compound, symmetry, case, theory, remark, result
C4H5NO3, "P2_12_12_1, no. 19", at 4 GPa, rVV10, doubtful, reciprocal of the direction-averaged inverse hole effective mass 6.569 mₑ
Ce2O2Cl5, "Cmmm, no. 65", -, MS0, -, density of electronic states g(E) within roughly 0.2 eV on either side of the Fermi level 0.735 states/eV per atom
MgHgSe2, C2/c, -, MACE-MPA-0+D3(BJ) (machine-learned potential), -, E_f -0.70 eV/atom
Mn2Co3NiAu2N, "Fmm2, no. 42", -2.25% biaxial strain in the (001) plane, GGA-PBEsol, -, cell volume per atom 11.3 Å³/atom
RbUF6, "R-3, no. 148", -, HSE, -, computed band gap 4.38 eV
Ti3Cu4, "I4/mmm, no. 139", +0.75% uniaxial strain along [110], GGA-PBEsol, -, computed band gap 0.00 eV
Cu4ZnCdSn2S8, "C2, no. 5", -2% biaxial strain in the (001) plane, r²SCAN, -, total energy per atom referenced to zero strain 6.782 meV per atom; direction-averaged in-plane stress σ_ip (positive for tension) -2.591 GPa
FeCu7, "Fm-3m, no. 225", -, HSE, not the ground state, net magnetization 0.42 μB per atom
L10 VIr, P4/mmm, -, MACE-MPA-0 (machine-learned potential), -, Hill-averaged shear modulus G_H 116.8 GPa; modulus of elasticity (Hill average) 305.2 GPa; elastic modulus C11 475.6 GPa; elastic modulus C12 110.9 GPa; elastic modulus C13 193.1 GPa; elastic modulus C33 412.9 GPa
PdCu, R-3m, at 3 GPa, r²SCAN, -, unit-cell parameter a 2.693 angstrom; lattice parameter c 12.60 angstrom; mass per unit volume 10.70 g cm⁻³; average distance from each atom to its closest neighbor 2.613 angstrom; shortest center-to-vertex distance in the Pd coordination polyhedron 2.613 angstrom; maximum distance from Pd to its first-shell neighbors 2.693 angstrom
HfCrN, "P4/nmm, no. 129", -1% uniaxial strain along [001], PET-OMAD-S (machine-learned potential), -, total energy per atom referenced to zero strain 1.342 meV per atom; applied uniaxial stress (σ > 0 for tension) -3.763 GPa
Cd2HgZnS4, Pm, +3% biaxial strain in the (001) plane, r²SCAN, -, unit-cell parameter a 6.878 angstrom; unit cell dimension b 4.185 angstrom; lattice parameter c 6.862 angstrom; mass per unit volume 5.205 g cm⁻³; average distance from each atom to its closest neighbor 2.467 angstrom; shortest center-to-vertex distance in the Hg coordination polyhedron 2.560 angstrom